YNiZnSi2 [#119] by DFT-r2SCAN → lattice constant a 3.946 Å, lattice constant c 10.06 Å
TaIrZn2 (1 1 0) [#216], thickness t = 10.9 Å by rVV10 → work function 4.8 eV